Calculated properties

| crystal | symmetry | system | theory | remark | CBM effective mass [m_0] |
|---|---|---|---|---|---|
| trigonal MgSn₂I₃Br₃ | P31m | 1:1 superlattice | LDA | - | 0.30 |
| trigonal AlBNAs | P3m1 | - | RPBE | - | 0.26 |
| monoclinic Pb₃CdTe₂Se₂ | Cm | 1:1 superlattice | LDA | doubtful | 0.16 |
| orthorhombic ordered AlSb₀.₅As₀.₅ | Pmc2₁ | 1:1 superlattice | PBE | - | 0.13 |
| vacancy-ordered double perovskite cesium hexachlorostannate | Fm-3m | - | PBEsol | - | 0.55 |
| monoclinic ordered Mg₀.₅Cd₀.₂₅Zn₀.₂₅Se₀.₅S₀.₅ | C2/m | 2:2 superlattice | r²SCAN | - | 0.28 |
| trigonal ordered ZnSe₀.₅S₀.₅ | P3m1 | 2:2 superlattice | PBE | - | 0.13 |
| tetragonal La₂ScAlO₆ | P4/mmm | 2:2 superlattice | PBE | - | 0.70 |
| CdAlGaS4 | I-4 | 1 + 1 superlattice | PBEsol | - | 0.22 |
| trigonal ordered Sc₀.₅Al₀.₅BN₂ | P3m1 | 1:1 superlattice | PBE | - | 1.19 |
| cubic CsInCl₃ | Fm-3m | - | PBE | - | 0.35 |
| tetragonal ordered HfGe₀.₅Si₀.₅O₄ | I-4 | - | rSCAN | - | 1.42 |
| monoclinic Ba₂F₂IBr | P2₁/m | 2:2 superlattice | PBE | - | 0.57 |
| tetragonal CsSnClI₂ | P4/mmm | - | WC | doubtful: the gap is so narrow that the bands may be inverted | 0.06 |
| monoclinic InGaAlAs₃ | Pc | 2:2 superlattice | revPBE | - | 0.04 |
| trigonal ordered Ge₀.₂₅Si₀.₇₅ | P3m1 | - | PBE | - | 0.28 |
| cubic ordered Sn₀.₅Si₀.₅O₂ | F-43m | - | PBE+D3(BJ) | - | 0.48 |
| tetragonal Sr₄As₂O | I4/mmm | - | PBEsol | - | 0.24 |
| B1 cesium chloride | - | - | r²SCAN | - | 0.42 |
| rhombohedral SrCaNCl | R3m | - | PBE | - | 0.60 |
| Cd2MgZnSeTe3 | Pmm2 | 2 + 2 superlattice | GLLB-SC | - | 0.12 |
| HfTiSi2O8 | Cmmm | 2 + 2 superlattice | PBEsol | - | 0.79 |
| triclinic ordered Mg₀.₅Zn₀.₅SiS₃ | P1 | 1:1 superlattice | GLLB-SC | doubtful | 0.58 |
| cubic NaLiZn₃Te₄ | P-43m | 1:1 superlattice | PBE | - | 0.10 |